| crystal | space group | theory | remark | enthalpy of mixing ΔH_mix from the Pmm2 end members Ti₂TaVSi₄ and Ti₂TaNbSi₄ [meV/atom] |
|---|---|---|---|---|
| NbSi₈Ta₂Ti₄V | Cmmm | r²SCAN+SOC | doubtful: it includes the strain energy of another functional's geometry | 2.444 |